Computed values

Au₂WO₄ (P-1, No. 2) was studied in derived from HSE06, and from the study of doping limits (r²SCAN+rVV10, against HSE06's band edges), where its energy difference between the n-type and p-type doping limits equals 1.71 eV.

Within derived from HSE06, and from the study of doping limits (r²SCAN+rVV10, against HSE06's band edges), zinc-blende AlAs (F-43m) is found to have an energy difference between the n-type and p-type doping limits of 2.98 eV.

Within derived from HSE06, and from the study of doping limits (r²SCAN, against HSE06's band edges), Sr₅Ge₂N₆ (C2/c, No. 15) is found to have an energy difference between the n-type and p-type doping limits of 1.95 eV.

CuHgInTe₃ (C222₁, No. 20) was studied in derived from HSE06, and from the study of doping limits (r²SCAN+rVV10, against HSE06's band edges), where its energy difference between the n-type and p-type doping limits equals 0.49 eV.

Within derived from HSE06, and from the study of doping limits (r²SCAN+rVV10, against HSE06's band edges), Cu₂HgSiTe₃S (Cm, No. 8) is found to have an energy difference between the n-type and p-type doping limits of 0.66 eV.

Hg2CdTe3 (Cc) was studied in derived from HSE06, and from the study of doping limits (r²SCAN+rVV10, against HSE06's band edges), where its energy difference between the n-type and p-type doping limits equals 1.22 eV.

Within derived from HSE06, and from the study of doping limits (r²SCAN, against HSE06's band edges), ZnBeTe₂ (I-42d, No. 122) is found to have an energy difference between the n-type and p-type doping limits of 2.56 eV.

alpha-Zn₃V₂O₈ was studied in derived from HSE06, and from the study of doping limits (r²SCAN, against HSE06's band edges), where its energy difference between the n-type and p-type doping limits equals 2.15 eV.

CaAl2Si2-type BaCd₂As₂ was studied in derived from HSE06, and from the study of doping limits (r²SCAN, against HSE06's band edges), where its energy difference between the n-type and p-type doping limits equals 1.89 eV.

Within derived from HSE06, and from the study of doping limits (r²SCAN+rVV10, against HSE06's band edges), ordered ZnTe₀.₅S₀.₅ (I-42d, No. 122) is found to have an energy difference between the n-type and p-type doping limits of 2.67 eV.

Ga₄TiO₈ (C2/m, No. 12) was studied in derived from HSE06, and from the study of doping limits (r²SCAN, against HSE06's band edges), where its energy difference between the n-type and p-type doping limits equals 1.86 eV.

Ca₃PtAs₂ (Pnma, No. 62) was studied in derived from HSE06, and from the study of doping limits (r²SCAN+rVV10, against HSE06's band edges), where its energy difference between the n-type and p-type doping limits equals 1.56 eV.

Within derived from HSE06, and from the study of doping limits (r²SCAN, against HSE06's band edges), MgIn2S4 (Fd-3m) is found to have an energy difference between the n-type and p-type doping limits of 1.24 eV.

Within derived from HSE06, and from the study of doping limits (r²SCAN, against HSE06's band edges), CuZnGaSe₃ (Cm, No. 8) is found to have an energy difference between the n-type and p-type doping limits of 0.95 eV.

ordered Mg₀.₅Zn₀.₅O (Pna2₁, No. 33) was studied in derived from HSE06, and from the study of doping limits (r²SCAN, against HSE06's band edges), where its energy difference between the n-type and p-type doping limits equals 4.77 eV.

AgIn₃Sb₂Te₂ (P-4m2, No. 115) was studied in derived from HSE06, and from the study of doping limits (r²SCAN, against HSE06's band edges), where its energy difference between the n-type and p-type doping limits equals 0.67 eV.

Hg3BeS4 (I-42m) was studied in derived from HSE06, and from the study of doping limits (r²SCAN, against HSE06's band edges), where its energy difference between the n-type and p-type doping limits equals 1.51 eV.

Within derived from HSE06, and from the study of doping limits (r²SCAN, against HSE06's band edges), vacancy-ordered double perovskite Rb₂SnBr₆ is found to have an energy difference between the n-type and p-type doping limits of 2.51 eV.

Within derived from HSE06, and from the study of doping limits (r²SCAN, against HSE06's band edges), InAlS3 (P61) is found to have an energy difference between the n-type and p-type doping limits of 2.43 eV.

Within derived from HSE06, and from the study of doping limits (r²SCAN, against HSE06's band edges), Cu2InAlSeS3 (P1) is found to have an energy difference between the n-type and p-type doping limits of 1.62 eV.

Ca4Sb2Te (I-42d) was studied in derived from HSE06, and from the study of doping limits (r²SCAN+rVV10, against HSE06's band edges), where its energy difference between the n-type and p-type doping limits equals 0.99 eV.

In₅SnSb₃Te (P1, No. 1) was studied in derived from HSE06, and from the study of doping limits (r²SCAN, against HSE06's band edges), where its energy difference between the n-type and p-type doping limits equals 0.30 eV.

ordered Cd₀.₅Zn₀.₅Te (I-42d, No. 122) was studied in derived from HSE06, and from the study of doping limits (r²SCAN, against HSE06's band edges), where its energy difference between the n-type and p-type doping limits equals 2.27 eV.

Within derived from HSE06, and from the study of doping limits (r²SCAN+rVV10, against HSE06's band edges), Al₂GeSe (I-42d, No. 122) is found to have an energy difference between the n-type and p-type doping limits of 1.19 eV.

Within derived from HSE06, and from the study of doping limits (r²SCAN, against HSE06's band edges), α-CdCrO₄ is found to have an energy difference between the n-type and p-type doping limits of 1.90 eV.

Within derived from HSE06, and from the study of doping limits (r²SCAN, against HSE06's band edges), ErAgTe₂ (P3m1, No. 156) is found to have an energy difference between the n-type and p-type doping limits of 0.42 eV.

Within derived from HSE06, and from the study of doping limits (r²SCAN, against HSE06's band edges), SrZnO₂ (Pnma, No. 62) is found to have an energy difference between the n-type and p-type doping limits of 3.37 eV.

Within derived from HSE06, and from the study of doping limits (r²SCAN, against HSE06's band edges), Cu₂GeSeS₂ (Cc, No. 9) is found to have an energy difference between the n-type and p-type doping limits of 1.30 eV.

Within derived from HSE06, and from the study of doping limits (r²SCAN+rVV10, against HSE06's band edges), Cu2HgSiTe2Se2 (Fmm2) is found to have an energy difference between the n-type and p-type doping limits of 0.63 eV.

Within derived from HSE06, and from the study of doping limits (r²SCAN, against HSE06's band edges), double perovskite Ba₂InTaO₆ is found to have an energy difference between the n-type and p-type doping limits of 2.95 eV.

Within derived from HSE06, and from the study of doping limits (r²SCAN+rVV10, against HSE06's band edges), CdAsP (C2) is found to have an energy difference between the n-type and p-type doping limits of 1.46 eV.

Within derived from HSE06, and from the study of doping limits (r²SCAN+rVV10, against HSE06's band edges), AgZnInTe₃ (Cm, No. 8) is found to have an energy difference between the n-type and p-type doping limits of 0.71 eV.